HfZrNi2Al2 (Amm2), +2% biaxial strain in the (001) plane, other dimensions held by DFT (PBEsol) => mean distance to the closest neighbouring atom 2.572 Å, minimum first-shell coordination distance d_min of Zr 2.715 Å, longest Zr–neighbour distance in the first coordination sphere 3.032 Å
monoclinic TaTi2SnSe8 (P2/m), +3.38% shear, axes [100] and [010] by PBE+D3(BJ) => mean distance to the closest neighbouring atom 2.576 Å, minimum first-shell coordination distance d_min of Sn 2.685 Å, longest Sn–neighbour distance in the first coordination sphere 2.727 Å